Simulation summary

With PET-MAD (a learned potential, unrelaxed), we obtain for substitutional S on Si site 3 (4 Ti and 3 Si neighbors) in layer 1 of the a-Ti0.50Si0.50/Si interface (sample 26) a segregation energy from the bulk of -1.19 eV.
Calculations on In_Si at the a-Ti0.33Si0.67/Si contact (plane 2, site 3, 4 Si neighbours, sample 4) with HSE06 + spin-orbit coupling yield a segregation energy from the bulk of -0.788 eV and a shift of the electron barrier of 0.370 eV.
Calculations on Se for Ge in plane 1 (site 3, with 1 Ti, 2 Ge and 1 Si as neighbours) at a contact of amorphous Ti0.33(Si,Ge)0.67 on Si0.5Ge0.5, sample 2 with r2SCAN (VASP, relaxed) yield a segregation energy from the bulk of -1.49 eV, a shift of the electron barrier of -0.641 eV and a volume added by the dopant of 4.23 Å³.
With r2SCAN (VASP, unrelaxed), we obtain for Sb for Si in plane 1 (site 2, with 2 Ge and 2 Si as neighbours) at a contact of amorphous Ti0.50(Si,Ge)0.50 on Si0.5Ge0.5, sample 11 a segregation energy from the bulk of -1.09 eV and a shift of the electron barrier of -0.565 eV.
Calculations on the boron impurity in an open-volume site of an amorphous Ti0.50(Si,Ge)0.50 contact film on Si0.5Ge0.5 (site 1, empty coordination shell, wide-cell sample 8) with HSE06 + spin-orbit coupling yield a segregation energy from the bulk of -0.148 eV and a shift of the electron barrier of -0.101 eV.
Calculations on Sn_Si at the a-Ti0.50Si0.50/Si contact (plane 4, site 2, 4 Si neighbours, sample 11) with r2SCAN (VASP, unrelaxed) yield a segregation energy from the bulk of -0.0995 eV and a shift of the electron barrier of -0.00406 eV.
Calculations on antimony incorporated in the film on the silicon site surrounded by 2 titanium and 4 silicon atoms (site 2) in sample 4 of silicon contacted with amorphous Ti0.33Si0.67 with PET-MAD (a learned potential, unrelaxed) yield a segregation energy from the bulk of 0.336 eV.
With PET-MAD (a learned potential, unrelaxed), we obtain for P for Si in the film (site 6, with 6 Ti, 1 Ge and 1 Si as neighbours) at a contact of amorphous Ti0.33(Si,Ge)0.67 on Si0.5Ge0.5, sample 2 a segregation energy from the bulk of -0.781 eV.
Calculations on As for Si in plane 3 (site 1, with 4 Si as neighbours) at a contact of amorphous Ti0.33Si0.67 on Si, sample 1 with r2SCAN (VASP, relaxed, k points: 4) yield a segregation energy from the bulk of -0.662 eV, a shift of the electron barrier of -0.462 eV and a volume added by the dopant of 0.822 Å³.
Calculations on As for Si in plane 1 (site 1, with 3 Ti, 2 Ge and 1 Si as neighbours) at a contact of amorphous Ti0.62(Si,Ge)0.38 on Si0.5Ge0.5, sample 3 with PET-MAD (a learned potential, unrelaxed) yield a segregation energy from the bulk of -0.852 eV.
With r2SCAN (VASP, relaxed), we obtain for S substituting for Si in atomic layer 1 (site 1, coordinated by 3 Ti, 2 Ge and 1 Si) in sample 6 of an amorphous Ti0.50(Si,Ge)0.50 contact on Si0.5Ge0.5 a segregation energy from the bulk of -3.14 eV, a shift of the electron barrier of -0.142 eV and a volume added by the dopant of -17.0 Å³.